BeCd3Se4 (P-43m, no. 215), (210) face
functional: r²SCAN+rVV10
γ_surf: 0.74 J m-2